With PBE+D3(BJ), we obtain for β-In2Se3 (-1.5% (0001) biaxial strain) (remark: doubtful) an electronic DOS in a window of about ±0.2 eV centered on the Fermi energy of 0.097 states/eV per atom.